Calculated properties

compound; space group; case; method; calculated widest gap in the density of states around EF [eV]; calculated gap between the highest occupied and lowest unoccupied levels [eV]; experiment
orthorhombic BaSi2; Pnma, No. 62; F_Si (site 1 of 3), doped with 6.25% fluorine; LDA; 0.310; 0.000; "undoped BaSi2 (orthorhombic, BaSi2 type, Pnma): band gap 1.3 eV (300 K, indirect; one of two listed values)"